Simulation summary

- perovskite BaTiO3 with 1 Ti replaced by In and 1 O by F in a supercell of 8 formula units, most stable configuration found, fully relaxed cell, P1 symmetry: DFT-PBEsol (remark: not checked against measurements) lowest optical phonon frequency ω(Γ) for the 40-atom cell with no LO-TO correction 92 cm^-1, frequency of the highest zone-center optical mode (40 atoms per cell, no LO/TO splitting) 783 cm^-1
- amorphous 1:3:6 indium-gallium-zinc oxide, O atom (bonded to 1 Ga and 3 Zn; 3.49 Å from the defect) at interstitial H (charge -1; as a hydroxyl; nearest metals Ga at 2.5 Å, Zn at 2.5 Å, In at 3.0 Å, In at 3.0 Å and Ga at 3.0 Å): DFT-r2SCAN (remark: not checked against measurements; a learned potential made the glass; it may ionize in a larger cell; metals trap two of the electrons, and in HSE06 such forms are almost never as stable as charge +1; without the cell's charged background, about 0.2 eV higher per unit of positive charge; with the core hole its sign may differ) initial-state O 1s core-level shift (CLS) from the mean O binding energy in the defect-free film 0.35 eV, change in the atom's initial-state O 1s binding energy on introducing the defect -0.11 eV
- acetic acid adsorbed on α-cristobalite SiO2(101) with 4.9 NH2 per nm², 0.61 intact molecules per nm²: r2SCAN+rVV10 (remark: the surface is metastable, as it has a lower form) E_def(surface) 0.12 eV, ΔE_def of the adsorbate 0.07 eV, E_int between the deformed adsorbate and surface -0.98 eV, adsorption energy contribution from nonlocal vdW correlation -0.21 eV
- non-crystalline Ga-Zn oxide of metal composition Ga:Zn = 2:1, O atom (bonded to 2 Ga and 1 Zn; 3.12 Å from the defect) at interstitial H (charge +1; as a hydroxyl; nearest metals Ga at 2.5 Å, Zn at 2.6 Å, Ga at 3.2 Å, Zn at 3.3 Å and Ga at 3.3 Å): LAK on r2SCAN geometries (remark: such values missed their lab check; a learned potential made the glass; includes a lasting rearrangement of the glass) nuclear quadrupole coupling constant C_Q of ¹⁷O 5.27 MHz
- non-crystalline In-Ga oxide of metal composition In:Ga = 1:2, O atom (bonded to 4 Ga; 3.16 Å from the defect) at an O vacancy (charge 0; the missing O was bonded to 1 In and 2 Ga; nearest metals In at 1.6 Å, Ga at 1.7 Å, Ga at 2.4 Å, Ga at 3.2 Å and Ga at 3.7 Å): DFT-r2SCAN (remark: such values missed their lab check; a learned potential made the glass; the sign means little, as η is near 1) nuclear quadrupole coupling constant C_Q of ¹⁷O -2.61 MHz, quadrupolar asymmetry 0.92
- amorphous organosilicate dielectric (SiCOH) with a CH2 bridge fraction of 0.25 (model composition Si32C16O48H32), reaction Si-C + CH3OH → Si-OCH3 + H-C of one molecule with one Si-C bond, arithmetic mean across 3 typical bonds: rev-vdW-DF2 on r2SCAN+rVV10 geometries (remark: the same calculation in r2SCAN+rVV10 missed its lab check on reaction energies; the glass is a bond-switching model) energy change on reaction, starting from the free gas and the gas-free glass (negative when favoured) -0.17 eV
- β-Si3N4(0001) with 6.0 NH2 and 6.0 NH per nm², band of the bend of NH bonded to two B and Si (mixed with the bend of NH bonded to two Si; the lower in wavenumber of 2 such; one mode per cell) at the reacting site after the step N-H* + B2H6 → N-B2H5* + H2, 1.5 nm² cell: r2SCAN+rVV10 (remark: not checked against measurements; the product may have lower forms) IR intensity per cell from the dynamic dipole normal to the surface 6.5 km/mol
- Ta2N [P-3m1, no. 164], free-standing (0001) nanofilm (thickness 0.98 nm), [11-20] transport at 300 K, 6 atomic layers, two Ta-terminated surfaces with an as-cut outer Ta–N interlayer distance of 1.26 Å: RPBE on rescaled r2SCAN geometries (remark: not checked against measurements) ballistic conductance per width G/W at -0.2 eV relative to the Fermi level 10.6 G₀/nm, ballistic conductance per width G/W at -0.1 eV relative to the Fermi level 8.22 G₀/nm, ballistic conductance per width G/W at +0.1 eV relative to the Fermi level 7.80 G₀/nm, ballistic conductance per width G/W at +0.2 eV relative to the Fermi level 7.85 G₀/nm
- gas-phase dissociation SiEt3Cl → SiEt3 + Cl: CCSD(T)//ωB97X-D3(BJ) (remark: not checked against measurements) D_0 5.06 eV
- adsorbed SiH3SiHSiH3 on the silicon-terminated (111) surface of C54-phase TiSi2 already bearing 5.9 iodine adatoms per square nanometer, 1.36 nm² surface supercell: rev-vdW-DF2 (remark: this method missed its lab check on clean surfaces; the surface itself rearranges; the layer rearranges into a higher form than its reference, and a lower one may exist; the layer has a lower arrangement that the search missed) formation energy w.r.t. SiH4(g) + H2(g) -0.14 eV, ΔE_ads relative to the clean surface (positive = weaker adsorption) 0.60 eV
- aqueous cleavage of the B-O bond of [BF3-OH]⁻ by HF with H3O⁺, 3 extra explicit H2O, [preassociated etchant] = 1 M, direct route, no adduct: ωB97M-V/SMD//B3LYP-D4 (remark: this method missed its lab check) G_rel of the reactant complex (RC) at 25 °C, with the infinitely separated reactants set to zero -5.9 kJ/mol
- Ru thermal ALD on Ru(10-11) with Ru(Me-amd)2(CO)2 as the precursor and H2 as the co-reactant, doses: 10 Pa for 2 s then 100 Pa for 10 s, with 5 s purges, Me-amd: N,N'-dimethylacetamidinate: a mean-field microkinetic model on r2SCAN+rVV10//rev-vdW-DF2 (worse than guessing on published processes) (remark: this model missed its lab check; the precursor already loosens a ligand as it lands; the model has no sink for the precursor's carbon, so any that stays limits growth; self-limited growth, with solid C favoured) net areal density of Ru atoms added per cycle at 200 °C 0.52 atoms/nm², net areal density of Ru atoms added per cycle at 300 °C 1.6 atoms/nm², net areal density of Ru atoms added per cycle at 400 °C 1.9 atoms/nm²
- non-crystalline Ga-Zn oxide of metal composition Ga:Zn = 5:1, Ga atom (bonded to 4 O; 2.43 Å from the defect) at interstitial H (charge +1; as a hydroxyl; nearest metals Ga at 2.4 Å, Ga at 2.5 Å, Ga at 2.9 Å, Ga at 3.0 Å and Ga at 3.0 Å): DFT-r2SCAN (remark: such values missed their lab check; a learned potential made the glass) C_Q(⁷¹Ga) -12.9 MHz, quadrupolar asymmetry 0.40
- the aqueous cleavage of the Si-O bond of SiF3-OSi(OH)3 (a cluster model of SiO2) by F⁻, 2 further explicit waters, etchant at 1 mol/L, associative path: LC-ωPBE-D3(BJ)/SMD//B3LYP-D4 (remark: this method missed its lab check) G_rel of the product complex (25 °C, reference: infinitely separated reactants) -40.5 kJ/mol
- a Si dangling bond (backed by three C) with N in place of the Si near the interface of SiO2 on the polar faces of 4H-SiC (model 3), 0.7 Å into the 4H-SiC from interface 1, the Si face, (0001), of 4H-SiC against SiO2: DFT-HSE06 (remark: one site in one model; this method missed its lab check) position of the +1/0 charge transition level relative to the valence-band maximum of 4H-SiC 0.80 eV
- Mg-doped zinc-blende BeO (25% of cations replaced), stress-free, Be36Mg12O48 SQS supercell, one configuration: DFT-PBEsol (remark: not checked against measurements) ΔE relative to wurtzite 48.6 meV per formula unit